First-principles data

Task: estimate the HSE06 result for Ga3Ir2Ti3 [P-62m, #189].
Answer: elastic constant C33 316.7 GPa, elastic constant C44 101.6 GPa, Poisson's ratio (Hill average) 0.291, longitudinal speed of sound in a polycrystal 5.320 km/s, transverse speed of sound in a polycrystal 2.890 km/s and elastic Debye temperature 383.7 K

Q: What does PBEsol give for CuCaCN [P4/nmm, #129]?
A: The elastic constant C33 is 300.1 GPa, the elastic constant C44 is 71.47 GPa, the Poisson's ratio (Hill average) is 0.277, the longitudinal speed of sound in a polycrystal is 6.918 km/s, the transverse speed of sound in a polycrystal is 3.845 km/s and the elastic Debye temperature is 568.6 K.

Task: estimate the PBEsol result for InSc2ZnN [P4/mmm, #123].
Answer: elastic constant C33 127.3 GPa, elastic constant C44 77.01 GPa, Drude plasma energy (in the basal plane) 3.568 eV, resistivity times mean free path, ρλ (mean over directions) 21.63 10⁻¹⁶ Ω m², resistivity times mean free path, ρλ (in the basal plane) 19.65 10⁻¹⁶ Ω m² and Poisson's ratio (Hill average) 0.238

Q: What does vdW-DF2 give for Zn2Pt2LaMg [P-3m1, #164]?
A: The elastic constant C33 is 104.1 GPa, the elastic constant C44 is 23.58 GPa, the Poisson's ratio (Hill average) is 0.374, the longitudinal speed of sound in a polycrystal is 3.450 km/s, the transverse speed of sound in a polycrystal is 1.549 km/s and the elastic Debye temperature is 187.7 K.

Task: estimate the PBEsol result for Be2CdS3 [I-4m2, #119].
Answer: elastic constant C33 136.9 GPa, elastic constant C44 46.49 GPa, Poisson's ratio (Hill average) 0.294, longitudinal speed of sound in a polycrystal 6.101 km/s, transverse speed of sound in a polycrystal 3.296 km/s and elastic Debye temperature 424.0 K

Task: estimate the HSE06 result for Pt3CaP [P4mm, #99].
Answer: elastic constant C33 270.3 GPa, elastic constant C44 60.28 GPa, Poisson's ratio (Hill average) 0.323, longitudinal speed of sound in a polycrystal 4.327 km/s, transverse speed of sound in a polycrystal 2.215 km/s and elastic Debye temperature 285.0 K

Task: estimate the PBEsol result for WNbMo3 [R3m].
Answer: elastic constant C33 409.4 GPa, elastic constant C44 141.1 GPa, Drude plasma energy (mean over directions) 7.403 eV, Drude plasma energy (in the basal plane) 7.269 eV, Drude plasma energy (along c) 7.663 eV and resistivity times mean free path, ρλ (mean over directions) 7.817 10⁻¹⁶ Ω m²

Task: estimate the PBEsol result for Ga2Pt3Sr [P6/mmm, #191].
Answer: elastic constant C33 284.7 GPa, elastic constant C44 61.00 GPa, Poisson's ratio (Hill average) 0.289, longitudinal speed of sound in a polycrystal 4.372 km/s, transverse speed of sound in a polycrystal 2.381 km/s and elastic Debye temperature 301.4 K

Q: What does PBEsol give for Ti4WIn3 [P4/mmm]?
A: The elastic constant C33 is 131.2 GPa, the elastic constant C44 is 83.71 GPa, the Poisson's ratio (Hill average) is 0.307, the longitudinal speed of sound in a polycrystal is 4.772 km/s, the transverse speed of sound in a polycrystal is 2.516 km/s and the elastic Debye temperature is 320.4 K.

Task: estimate the r2SCAN result for Sr4Zn [I4/mmm].
Answer: elastic constant C33 28.85 GPa, elastic constant C44 10.21 GPa, Poisson's ratio (Hill average) 0.238, longitudinal speed of sound in a polycrystal 3.084 km/s, transverse speed of sound in a polycrystal 1.808 km/s and elastic Debye temperature 168.2 K

Task: estimate the PBEsol result for LuZrTi2P2 [I4mm].
Answer: elastic constant C33 278.1 GPa, elastic constant C44 95.04 GPa, Poisson's ratio (Hill average) 0.241, longitudinal speed of sound in a polycrystal 5.963 km/s, transverse speed of sound in a polycrystal 3.482 km/s and elastic Debye temperature 451.2 K

Task: estimate the PBEsol result for GaSnCsCl6 [P312, #149].
Answer: elastic constant C33 14.45 GPa, elastic constant C44 5.81 GPa, Poisson's ratio (Hill average) 0.404, longitudinal speed of sound in a polycrystal 2.538 km/s, transverse speed of sound in a polycrystal 1.019 km/s and elastic Debye temperature 106.2 K

Task: estimate the PBEsol result for SrBaAsCl [R3m].
Answer: elastic constant C33 36.44 GPa, elastic constant C44 17.85 GPa, Poisson's ratio (Hill average) 0.263, longitudinal speed of sound in a polycrystal 3.482 km/s, transverse speed of sound in a polycrystal 1.976 km/s and elastic Debye temperature 204.7 K

Q: What does PBEsol give for Ti2WC2Si [P63/mmc, #194]?
A: The elastic constant C33 is 347.7 GPa, the elastic constant C44 is 181.6 GPa, the Poisson's ratio (Hill average) is 0.241, the longitudinal speed of sound in a polycrystal is 7.235 km/s, the transverse speed of sound in a polycrystal is 4.228 km/s and the elastic Debye temperature is 613.8 K.

Task: estimate the PBEsol result for LaPd3Au2 [P6/mmm].
Answer: elastic constant C33 277.0 GPa, elastic constant C44 49.38 GPa, Drude plasma energy (mean over directions) 4.156 eV, Drude plasma energy (in the basal plane) 3.307 eV, Drude plasma energy (along c) 5.471 eV and resistivity times mean free path, ρλ (mean over directions) 16.51 10⁻¹⁶ Ω m²

Q: What does PBEsol give for GaTi6O [R-3, #148]?
A: The elastic constant C33 is 259.7 GPa, the elastic constant C44 is 57.25 GPa, the Poisson's ratio (Hill average) is 0.300, the longitudinal speed of sound in a polycrystal is 6.540 km/s, the transverse speed of sound in a polycrystal is 3.494 km/s and the elastic Debye temperature is 474.8 K.